Relaxed structures from a DFT study of COOH adsorbed on Mo(321) precovered with 1.2 PhEt per nm²

They can include metastable forms and reference structures, such as a clean host or a free molecule. Learned potentials proposed many of the starting structures, and made any amorphous part.

A slab (C17H21Mo99O2), relaxed in rev-vdW-DF2 with the first 45 atoms held:
139
Lattice="13.6343 0 0 -5.9991 12.2436 0 0 0 27.5" pbc="T T F"
Mo 0 0 6
Mo 2.363 1.36 6
Mo 4.727 2.721 6
Mo 7.09 4.081 6
Mo 9.453 5.442 6
Mo -1.818 6.802 6
Mo 0.545 8.162 6
Mo 2.909 9.523 6
Mo 5.272 10.883 6
Mo 9.271 0.291 6.841
Mo 11.635 1.652 6.841
Mo 0.364 3.012 6.841
Mo 2.727 4.373 6.841
Mo 5.09 5.733 6.841
Mo 7.453 7.093 6.841
Mo -3.818 8.454 6.841
Mo -1.454 9.814 6.841
Mo 0.909 11.175 6.841
Mo 4.908 0.583 7.683
Mo 7.272 1.943 7.683
Mo 9.635 3.304 7.683
Mo -1.636 4.664 7.683
Mo 0.727 6.025 7.683
Mo 3.09 7.385 7.683
Mo 5.454 8.745 7.683
Mo 7.817 10.106 7.683
Mo -3.454 11.466 7.683
Mo 0.545 0.875 8.525
Mo 2.909 2.235 8.525
Mo 5.272 3.595 8.525
Mo 7.635 4.956 8.525
Mo 9.998 6.316 8.525
Mo -1.272 7.677 8.525
Mo 1.091 9.037 8.525
Mo 3.454 10.397 8.525
Mo 5.817 11.758 8.525
Mo 9.817 1.166 9.366
Mo 12.18 2.526 9.366
Mo 0.909 3.887 9.366
Mo 3.272 5.247 9.366
Mo 5.636 6.608 9.366
Mo 7.999 7.968 9.366
Mo -3.272 9.328 9.366
Mo -0.909 10.689 9.366
Mo 1.454 12.049 9.366
Mo 3.095 0.112 10.209
Mo 5.456 1.474 10.223
Mo 7.817 2.841 10.215
Mo 10.185 4.191 10.223
Mo -1.09 5.554 10.23
Mo 1.274 6.918 10.215
Mo 3.635 8.281 10.207
Mo 6.002 9.629 10.216
Mo -5.264 10.991 10.213
Mo 12.383 0.396 11.002
Mo 3.479 3.134 11.042
Mo 5.833 4.498 11.043
Mo -3.07 7.209 11.042
Mo -0.714 8.575 11.038
Mo 1.122 1.778 11.073
Mo 8.193 5.856 11.093
Mo 1.648 9.937 11.089
Mo 4.026 11.305 11.072
Mo 8.022 0.72 11.9
Mo 10.385 2.051 11.902
Mo -0.902 3.42 11.916
Mo 1.466 4.779 11.873
Mo 3.837 6.131 11.868
Mo 6.189 7.517 11.924
Mo 8.552 8.859 11.883
Mo -2.705 10.209 11.875
Mo -0.352 11.589 11.927
Mo 3.655 1.036 12.764
Mo 6.036 2.34 12.761
Mo 8.374 3.719 12.773
Mo 10.745 5.075 12.778
Mo -0.496 6.406 12.752
Mo 1.806 7.784 12.771
Mo 4.195 9.17 12.772
Mo 6.593 10.512 12.785
Mo -4.715 11.865 12.765
Mo 12.898 1.257 13.515
Mo 1.612 2.64 13.482
Mo 4 4.062 13.53
Mo 8.72 6.723 13.457
Mo -2.541 8.135 13.542
Mo 2.177 10.788 13.488
Mo 4.516 12.135 13.472
Mo 6.337 5.303 13.647
Mo -0.2 9.366 13.644
Mo 6.232 0.155 14.24
Mo 8.573 1.551 14.249
Mo 4.29 7.119 14.243
Mo -2.247 11.227 14.241
Mo 10.797 2.898 14.293
Mo -0.281 4.236 14.27
Mo 2.018 5.547 14.319
Mo 6.79 8.332 14.258
Mo -4.503 9.651 14.327
C -0.878 1.914 15.528
C 5.212 4.286 15.614
C -1.335 8.4 15.621
H 5.487 3.249 15.832
C 3.771 4.604 15.841
O -1.315 3.138 15.863
C 6.274 5.26 15.865
H -1.058 7.366 15.853
C -2.777 8.716 15.851
C -0.276 9.38 15.868
C 5.831 6.656 16.04
C -0.719 10.773 16.057
H 7.862 3.85 16.223
C 3.437 5.99 16.234
H 1.332 7.996 16.172
C -3.112 10.107 16.229
H 13.308 0.3 16.301
H 3.217 3.807 16.351
C 4.484 6.957 16.442
H 6.617 7.357 16.409
H -3.322 7.923 16.375
C -2.066 11.074 16.446
H 0.066 11.473 16.426
H 8.323 5.53 16.471
H 1.77 9.675 16.466
O 13.046 1.187 16.63
C 7.501 4.809 16.638
C 0.964 8.933 16.621
H 2.508 6.151 16.802
H -4.048 10.278 16.785
H 4.257 7.914 16.921
H -2.299 12.031 16.919
C 7.216 4.666 18.139
C 0.696 8.745 18.12
H 6.423 3.923 18.317
H -0.077 7.98 18.289
H 6.884 5.62 18.575
H 1.61 8.427 18.646
H 0.349 9.681 18.584
H 8.117 4.34 18.678

A slab (C17H21Mo99O2), relaxed in rev-vdW-DF2 with the first 45 atoms held:
139
Lattice="13.6343 0 0 -5.9991 12.2436 0 0 0 27.5" pbc="T T F"
Mo 0 0 6
Mo 2.363 1.36 6
Mo 4.727 2.721 6
Mo 7.09 4.081 6
Mo 9.453 5.442 6
Mo -1.818 6.802 6
Mo 0.545 8.162 6
Mo 2.909 9.523 6
Mo 5.272 10.883 6
Mo 9.271 0.291 6.841
Mo 11.635 1.652 6.841
Mo 0.364 3.012 6.841
Mo 2.727 4.373 6.841
Mo 5.09 5.733 6.841
Mo 7.453 7.093 6.841
Mo -3.818 8.454 6.841
Mo -1.454 9.814 6.841
Mo 0.909 11.175 6.841
Mo 4.908 0.583 7.683
Mo 7.272 1.943 7.683
Mo 9.635 3.304 7.683
Mo -1.636 4.664 7.683
Mo 0.727 6.025 7.683
Mo 3.09 7.385 7.683
Mo 5.454 8.745 7.683
Mo 7.817 10.106 7.683
Mo -3.454 11.466 7.683
Mo 0.545 0.875 8.525
Mo 2.909 2.235 8.525
Mo 5.272 3.595 8.525
Mo 7.635 4.956 8.525
Mo 9.998 6.316 8.525
Mo -1.272 7.677 8.525
Mo 1.091 9.037 8.525
Mo 3.454 10.397 8.525
Mo 5.817 11.758 8.525
Mo 9.817 1.166 9.366
Mo 12.18 2.526 9.366
Mo 0.909 3.887 9.366
Mo 3.272 5.247 9.366
Mo 5.636 6.608 9.366
Mo 7.999 7.968 9.366
Mo -3.272 9.328 9.366
Mo -0.909 10.689 9.366
Mo 1.454 12.049 9.366
Mo 3.096 0.113 10.208
Mo 5.456 1.474 10.222
Mo 7.817 2.841 10.213
Mo 10.184 4.191 10.223
Mo -1.089 5.556 10.23
Mo 1.275 6.917 10.212
Mo 3.636 8.28 10.206
Mo 6.002 9.629 10.217
Mo -5.265 10.992 10.214
Mo 12.383 0.398 11.002
Mo 3.485 3.136 11.042
Mo 5.835 4.499 11.044
Mo -3.07 7.21 11.042
Mo -0.709 8.573 11.039
Mo 1.123 1.78 11.073
Mo 8.195 5.858 11.09
Mo 1.654 9.939 11.086
Mo 4.029 11.306 11.071
Mo 8.022 0.72 11.898
Mo 10.381 2.051 11.905
Mo -0.907 3.419 11.912
Mo 1.468 4.781 11.871
Mo 3.834 6.131 11.874
Mo 6.191 7.515 11.929
Mo 8.553 8.86 11.881
Mo -2.705 10.209 11.873
Mo -0.353 11.585 11.927
Mo -0.504 6.399 12.744
Mo 3.652 1.035 12.768
Mo 6.036 2.331 12.761
Mo 8.37 3.721 12.779
Mo 10.74 5.079 12.777
Mo 1.808 7.778 12.779
Mo 4.197 9.171 12.775
Mo 6.595 10.511 12.788
Mo -4.711 11.87 12.762
Mo 12.898 1.259 13.518
Mo 1.616 2.658 13.472
Mo 3.999 4.069 13.54
Mo 8.721 6.727 13.456
Mo -2.535 8.141 13.549
Mo 2.174 10.791 13.486
Mo 4.519 12.133 13.472
Mo 6.344 5.294 13.628
Mo -0.191 9.36 13.621
Mo 6.23 0.155 14.241
Mo -0.318 4.21 14.248
Mo 4.309 7.149 14.247
Mo -2.247 11.236 14.243
Mo 8.57 1.552 14.25
Mo 10.785 2.896 14.298
Mo 2.025 5.59 14.334
Mo 6.789 8.335 14.265
Mo -4.502 9.654 14.322
C -0.898 1.905 15.532
C -1.336 8.467 15.649
C 5.199 4.345 15.653
O -1.32 3.132 15.872
H 5.506 3.319 15.869
C 3.753 4.634 15.853
C 6.205 5.365 15.867
H -1.028 7.447 15.892
C -2.784 8.755 15.854
C -0.341 9.503 15.86
C 5.762 6.744 16.103
C -0.793 10.878 16.112
H 7.183 5.056 16.248
H 1.132 5.934 16.196
C 3.371 6.018 16.244
C -3.149 10.146 16.221
H 13.25 0.274 16.296
H 0.639 9.21 16.252
H 3.219 3.821 16.356
H -3.32 7.957 16.381
C 4.399 7.001 16.473
H 6.527 7.45 16.49
C -2.151 11.158 16.478
H -0.023 11.585 16.492
O 13.014 1.166 16.632
H -4.112 10.296 16.744
H 2.472 0.511 16.905
H 4.17 0.986 16.934
C 2.011 6.234 16.877
H 4.132 7.954 16.939
H 1.862 7.312 17.044
C 3.476 0.178 17.22
H 1.81 4.357 17.987
C 1.774 5.44 18.167
H 0.786 5.676 18.588
C -2.491 12.216 18.742
H 2.544 5.691 18.912
H -3.196 11.43 19.05
H -1.486 11.919 19.078
H 3.232 0.9 19.265

A slab (C17H21Mo99O2), relaxed in rev-vdW-DF2 with the first 45 atoms held:
139
Lattice="13.6343 0 0 -5.9991 12.2436 0 0 0 27.5" pbc="T T F"
Mo 0 0 6
Mo 2.363 1.36 6
Mo 4.727 2.721 6
Mo 7.09 4.081 6
Mo 9.453 5.442 6
Mo -1.818 6.802 6
Mo 0.545 8.162 6
Mo 2.909 9.523 6
Mo 5.272 10.883 6
Mo 9.271 0.291 6.841
Mo 11.635 1.652 6.841
Mo 0.364 3.012 6.841
Mo 2.727 4.373 6.841
Mo 5.09 5.733 6.841
Mo 7.453 7.093 6.841
Mo -3.818 8.454 6.841
Mo -1.454 9.814 6.841
Mo 0.909 11.175 6.841
Mo 4.908 0.583 7.683
Mo 7.272 1.943 7.683
Mo 9.635 3.304 7.683
Mo -1.636 4.664 7.683
Mo 0.727 6.025 7.683
Mo 3.09 7.385 7.683
Mo 5.454 8.745 7.683
Mo 7.817 10.106 7.683
Mo -3.454 11.466 7.683
Mo 0.545 0.875 8.525
Mo 2.909 2.235 8.525
Mo 5.272 3.595 8.525
Mo 7.635 4.956 8.525
Mo 9.998 6.316 8.525
Mo -1.272 7.677 8.525
Mo 1.091 9.037 8.525
Mo 3.454 10.397 8.525
Mo 5.817 11.758 8.525
Mo 9.817 1.166 9.366
Mo 12.18 2.526 9.366
Mo 0.909 3.887 9.366
Mo 3.272 5.247 9.366
Mo 5.636 6.608 9.366
Mo 7.999 7.968 9.366
Mo -3.272 9.328 9.366
Mo -0.909 10.689 9.366
Mo 1.454 12.049 9.366
Mo 3.097 0.107 10.217
Mo 5.46 1.478 10.213
Mo 7.819 2.842 10.215
Mo 10.184 4.192 10.222
Mo -1.088 5.557 10.224
Mo 1.277 6.913 10.222
Mo 3.637 8.284 10.206
Mo 5.999 9.625 10.213
Mo -5.27 11.001 10.216
Mo 12.379 0.397 11.002
Mo 3.483 3.128 11.041
Mo 5.838 4.501 11.041
Mo -0.708 8.573 11.036
Mo 1.659 9.936 11.044
Mo 1.115 1.776 11.076
Mo 8.195 5.858 11.094
Mo -3.062 7.222 11.074
Mo 4.01 11.308 11.092
Mo 8.017 0.712 11.925
Mo 10.386 2.057 11.905
Mo -0.902 3.433 11.916
Mo 1.462 4.769 11.872
Mo 3.839 6.127 11.869
Mo 6.198 7.517 11.93
Mo 8.557 8.88 11.902
Mo -2.717 10.217 11.879
Mo -0.35 11.562 11.865
Mo 6.031 2.355 12.741
Mo 1.838 7.766 12.727
Mo 3.651 0.992 12.756
Mo 8.387 3.712 12.795
Mo 10.746 5.051 12.795
Mo -0.497 6.441 12.777
Mo 4.175 9.188 12.776
Mo 6.568 10.534 12.779
Mo -4.698 11.865 12.773
Mo 12.906 1.27 13.518
Mo 1.618 2.631 13.472
Mo 4.001 4.055 13.541
Mo 8.728 6.693 13.482
Mo -2.575 8.064 13.466
Mo -0.194 9.495 13.535
Mo 4.544 12.164 13.468
Mo 6.344 5.3 13.65
Mo 2.153 10.732 13.649
Mo 6.129 0.311 14.23
Mo 4.303 7.136 14.24
Mo 6.768 8.335 14.248
Mo -4.538 9.671 14.227
Mo 8.594 1.531 14.267
Mo 10.844 2.912 14.316
Mo -0.275 4.277 14.274
Mo 2.023 5.54 14.311
Mo -2.159 11.044 14.318
C -0.772 1.947 15.527
C 5.19 4.313 15.62
C 0.99 9.737 15.659
H 5.453 3.275 15.847
C 3.748 4.643 15.842
O -1.264 3.145 15.878
C 6.262 5.275 15.874
H 1.273 8.699 15.854
C -0.447 10.052 15.855
C 2.022 10.731 15.875
C 5.83 6.673 16.055
C 1.605 12.121 16.088
H 7.836 3.851 16.226
C 3.425 6.038 16.223
H -3.039 11.399 16.214
C -0.805 11.448 16.225
H -0.093 0.369 16.275
H 2.994 10.408 16.258
C 6.244 0.168 16.447
H 3.195 3.857 16.371
C 4.483 6.99 16.444
H 6.62 7.366 16.424
H -1 9.252 16.358
H 8.382 0.57 16.473
H 8.305 5.522 16.512
O -0.403 1.236 16.618
C 7.477 4.804 16.656
H 2.491 6.216 16.779
H 6.003 1.117 16.938
H 4.267 7.944 16.931
C -2.152 11.706 16.873
H 3.715 0.549 17.005
H -2.338 9.871 18.051
C 7.173 4.636 18.15
C -2.37 10.96 18.194
H 6.37 3.899 18.309
H 6.846 5.586 18.6
H -3.349 11.217 18.625
H 8.065 4.292 18.695
H -1.588 11.235 18.917

A slab (C17H21Mo99O2), relaxed in rev-vdW-DF2 with the first 45 atoms held:
139
Lattice="13.6343 0 0 -5.9991 12.2436 0 0 0 27.5" pbc="T T F"
Mo 0 0 6
Mo 2.363 1.36 6
Mo 4.727 2.721 6
Mo 7.09 4.081 6
Mo 9.453 5.442 6
Mo -1.818 6.802 6
Mo 0.545 8.162 6
Mo 2.909 9.523 6
Mo 5.272 10.883 6
Mo 9.271 0.291 6.841
Mo 11.635 1.652 6.841
Mo 0.364 3.012 6.841
Mo 2.727 4.373 6.841
Mo 5.09 5.733 6.841
Mo 7.453 7.093 6.841
Mo -3.818 8.454 6.841
Mo -1.454 9.814 6.841
Mo 0.909 11.175 6.841
Mo 4.908 0.583 7.683
Mo 7.272 1.943 7.683
Mo 9.635 3.304 7.683
Mo -1.636 4.664 7.683
Mo 0.727 6.025 7.683
Mo 3.09 7.385 7.683
Mo 5.454 8.745 7.683
Mo 7.817 10.106 7.683
Mo -3.454 11.466 7.683
Mo 0.545 0.875 8.525
Mo 2.909 2.235 8.525
Mo 5.272 3.595 8.525
Mo 7.635 4.956 8.525
Mo 9.998 6.316 8.525
Mo -1.272 7.677 8.525
Mo 1.091 9.037 8.525
Mo 3.454 10.397 8.525
Mo 5.817 11.758 8.525
Mo 9.817 1.166 9.366
Mo 12.18 2.526 9.366
Mo 0.909 3.887 9.366
Mo 3.272 5.247 9.366
Mo 5.636 6.608 9.366
Mo 7.999 7.968 9.366
Mo -3.272 9.328 9.366
Mo -0.909 10.689 9.366
Mo 1.454 12.049 9.366
Mo 3.094 0.107 10.216
Mo 5.459 1.479 10.21
Mo 7.822 2.832 10.224
Mo 10.184 4.196 10.222
Mo -1.091 5.554 10.223
Mo 1.273 6.92 10.225
Mo 3.637 8.278 10.212
Mo 6.002 9.628 10.204
Mo -5.269 10.999 10.216
Mo 12.381 0.398 10.999
Mo 5.846 4.499 11.039
Mo 8.205 5.856 11.046
Mo -0.712 8.573 11.041
Mo 1.654 9.933 11.042
Mo 1.113 1.779 11.073
Mo 3.488 3.139 11.072
Mo -3.078 7.22 11.093
Mo 4.016 11.297 11.091
Mo 8.008 0.702 11.924
Mo 10.393 2.053 11.897
Mo -0.895 3.434 11.918
Mo 1.465 4.792 11.891
Mo 3.83 6.138 11.878
Mo 6.197 7.493 11.87
Mo 8.555 8.874 11.928
Mo -2.719 10.219 11.884
Mo -0.345 11.573 11.87
Mo 1.849 7.768 12.742
Mo 3.653 0.98 12.763
Mo 6.019 2.393 12.769
Mo 8.411 3.689 12.758
Mo 10.721 5.058 12.805
Mo -0.523 6.459 12.771
Mo 4.177 9.142 12.772
Mo 6.564 10.548 12.764
Mo -4.682 11.86 12.799
Mo 12.912 1.264 13.519
Mo 1.619 2.608 13.493
Mo 3.964 3.995 13.461
Mo 6.357 5.432 13.532
Mo -2.547 8.088 13.465
Mo -0.179 9.505 13.547
Mo 4.538 12.158 13.477
Mo 8.705 6.642 13.637
Mo 2.159 10.728 13.618
Mo 6.106 0.345 14.245
Mo 1.988 5.58 14.21
Mo 6.672 8.502 14.238
Mo 8.598 1.527 14.252
Mo 10.863 2.905 14.315
Mo -0.31 4.259 14.257
Mo 4.398 6.978 14.332
Mo -4.485 9.682 14.269
Mo -2.152 11.021 14.324
C -0.677 1.964 15.522
C 7.544 5.663 15.65
C 1.027 9.828 15.654
O -1.26 3.12 15.885
H 7.839 4.63 15.853
C 6.105 5.967 15.855
C 8.567 6.667 15.869
H 1.336 8.805 15.889
C -0.42 10.115 15.854
C 2.023 10.863 15.857
C 8.139 8.05 16.093
C 1.572 12.24 16.101
H 0.249 0.504 16.241
H 3.498 7.309 16.193
C 5.737 7.355 16.235
H 3.004 10.57 16.245
C -0.784 11.506 16.224
H 9.539 6.347 16.256
H 5.557 5.159 16.35
H -0.96 9.317 16.375
C 6.212 0.274 16.478
H 8.342 0.702 16.484
C 6.778 8.33 16.455
H 8.912 8.751 16.474
O -0.169 1.319 16.597
H -1.751 11.662 16.737
H 4.827 1.846 16.946
H 6.517 2.355 16.9
C 4.383 7.595 16.873
H 6.527 9.283 16.93
H 4.253 8.677 17.038
C 5.849 1.537 17.223
H 4.163 5.726 17.989
C 4.136 6.811 18.165
H 3.15 7.059 18.584
C 5.954 1.347 18.744
H 4.906 7.058 18.911
H 6.977 1.069 19.036
H 5.276 0.553 19.09
H 5.688 2.275 19.271
